Simulation summary

- Hg₂P₂Se₆ in P1̄: DFT-r2SCAN ε_inf 7.53
- sodium aluminum fluoride (NaAlF₄) in C2: DFT-r2SCAN ε_inf 1.72, wavenumber of the softest optical phonon 69 1/cm, frequency of the highest optical mode at the Γ point (LO–TO splitting included) 783 1/cm, dielectric factor 1/ε∞ − 1/ε0 in the Fröhlich coupling 0.390
- yttrium iodide (YI₃) in R3̄: DFT-r2SCAN ε_inf 4.11
- YB₃O₆ in C2: DFT-PBEsol ε_inf 2.78, min ω_opt(Γ) 137 1/cm, frequency of the highest optical mode at the Γ point (LO–TO splitting included) 1543 1/cm
- sodium platinum telluride (Na₂PtTe₂) in Immm: DFT-r2SCAN ε_inf 7.87
- Tl2Ba3N4 in Pnna: DFT-r2SCAN ε_inf 7.86, min ω_opt(Γ) 2 1/cm, frequency of the highest optical mode at the Γ point (LO–TO splitting included) 489 1/cm
- NaAl11O17 in P63/mmc: DFT-HSE06 ε_inf 2.64, min ω_opt(Γ) -13 1/cm, frequency of the highest optical mode at the Γ point (LO–TO splitting included) 1136 1/cm
- SnPO₃F in P1: DFT-r2SCAN ε_inf 2.75, min ω_opt(Γ) 34 1/cm, frequency of the highest optical mode at the Γ point (LO–TO splitting included) 1219 1/cm, average frequency of the IR-active modes 107 1/cm
- RbNaTa2O6 in R3m: DFT-r2SCAN ε_inf 4.75, wavenumber of the softest optical phonon 66 1/cm, frequency of the highest optical mode at the Γ point (LO–TO splitting included) 929 1/cm, frequency of Na vibrating in phase with its periodic images 117 1/cm
- cadmium chloride (CdCl₂) in R3̄m: DFT-r2SCAN ε_inf 3.28
- TlSe-type TlInTe₂: DFT-r2SCAN ε_inf 11.22
- ZnGeTe₂ in P3m1: DFT-r2SCAN ε_inf 14.29